## CoPt2Cu [P4/mmm]
SevenNet-0 (machine-learned potential) results
c44: 64.56 GPa
Hill-averaged Poisson ratio: 0.366
isotropic aggregate V_P: 3.994 km/s
polycrystalline transverse sound velocity: 1.838 km/s
Debye temperature (elastic): 256.9 K

## Rh3AsP [I2_12_12_1, orthorhombic], (100)-plane biaxial strain: +2.4%, cell clamped out of plane
r²SCAN results
softest optical mode frequency at q = 0 (negative if unstable): -64.97 cm-1

## B2NP [Pmn2_1, orthorhombic]
PET-MAD-S 1.6+D3(BJ) (machine-learned potential) results
heat of formation: -0.41 eV per atom

## W2HfC2 [Immm, orthorhombic]
SevenNet-l3i5 (machine-learned potential) results
remark: without LO-TO splitting
highest phonon wavenumber at q = 0 (without LO–TO splitting): 555 cm-1

## selenium tetrafluoride [P2_1, monoclinic], external pressure of 0.5 GPa
HSE06+D3(BJ) results
remark: doubtful: it relaxed to a cell whose proportions differ from the given one's by over 8%
calculated minimum direct energy gap: 6.517 eV

## Ba3B2Sn3O12 [P-62m, hexagonal], in the unit cell of Ba3B2Ti3O12
DSH results
calculated band gap E_g: 6.89 eV

## NiCo2Zr2 [Immm, orthorhombic]
HSE06 results
remark: doubtful: it relaxed to a cell whose proportions differ from the given one's by over 8%
DOS near E_F (about ±0.2 eV): 0.421 states/eV per atom

## Cr4MnMgSe8 [F-43m, cubic]
r²SCAN results
net magnetic moment μ: 1.21 μB/atom

## W2NbIr [Ama2]
PBEsol results
Debye temperature (elastic): 365.8 K

## Mn5Al2 [R-3m]
SevenNet-0 (machine-learned potential) results
bulk elastic modulus: 122 GPa

## AlZnSc2 [P4/mmm, tetragonal]
r²SCAN+D3(BJ) results
heat of formation: -0.48 eV per atom

## Bi3Cd2Ba4As [Cm, monoclinic]
HSE06 results
electron effective mass: 0.09 mₑ

## Al3PtTa2 [R-3m, rhombohedral]
r²SCAN results
c-axis resistivity–mean free path product: 15.10 10⁻¹⁶ Ω m²

## HfAg3NaS4 [P-43m, cubic]
AM05 results
remark: doubtful: it includes the strain energy of another functional's geometry
heat of formation: -0.73 eV per atom

## BiMg4SbAs2O12 [Amm2, orthorhombic]
r²SCAN+D4 results
remark: doubtful: the cell and its end members may not have kept one structure
excess enthalpy over a mechanical mixture of Cmcm Mg2BiAsO6 and Cmcm Mg2SbAsO6: -2.349 meV/atom

## IrRu3 [Pmm2, orthorhombic]
LDA results
V/N: 13.2 Å3/atom

## rocksalt zirconium monosulfide
r²SCAN results
DOS near E_F (about ±0.2 eV): 0.664 states/eV per atom
average band velocity magnitude at E_F: 8.315 10⁵ m/s

## AlFeF5 [Immm, orthorhombic]
PBEsol results
highest spin magnetic moment among all atomic sites: 3.447 Bohr magnetons

## AgPF4 [P4/mmm, tetragonal]
PBEsol results
remark: without LO-TO splitting
highest phonon wavenumber at q = 0 (without LO–TO splitting): 414 cm-1

## MoSrF6 [I4/m, tetragonal], uniaxial [110] strain of +2%
MACE-MPA-0 (machine-learned potential) results
softest optical mode frequency at q = 0 (negative if unstable): 26.33 cm-1

## Ca3Ag2Zn [Cmmm]
LDA results
DOS near E_F (about ±0.2 eV): 0.752 states/eV per atom

## Cd2SnSiP4 [I-4], +1.2% biaxial strain in the (110) plane
HISS+SOC results
calculated band gap E_g: 2.24 eV

## AgNaC2 [P4/mmm, tetragonal]
r²SCAN results
directionally averaged hole effective mass (harmonic mean): 0.894 mₑ

## Ga3InSb2As2 [R3m, rhombohedral]
r²SCAN results
remark: without LO-TO splitting
highest phonon wavenumber at q = 0 (without LO–TO splitting): 256 cm-1